Calculated properties

compound  space group  system  method  cubic forces at classical thermal displacements percent of harmonic  four phonon percent of heat carrying phonons scattering  tunnelling percent of conductivity
Mn2SnS6  C2/m  temp. 600 K  r2SCAN+rVV10  24  9  3
Ca3Ni3PdO8  R-3m  temp. 300 K  r2SCAN+U  15  4  5
GeTe2F12  Pnnm  at 300 K  r2SCAN+rVV10  16  20  49
Nowotny–Juza lithium zinc nitride  -  temp. 600 K  r2SCAN  29  28  7